Calculated properties

We ran r2SCAN on an O atom (bonded to 1 In and 2 Ga; 2.76 Å from the defect) at interstitial H (charge -1; as H on metal; nearest metals In at 1.8 Å, Ga at 2.7 Å, Zn at 2.9 Å, Ga at 2.9 Å and In at 2.9 Å) in melt-quenched amorphous InGaZnO₄ (quench rate 3 K/ps) (remark: such values missed their lab check; a learned potential made the glass; usually not the lowest form at this charge; includes a lasting rearrangement of the glass) and found that its quadrupole coupling C_Q of ¹⁷O is 4.99 MHz and its field-gradient asymmetry η is 0.43.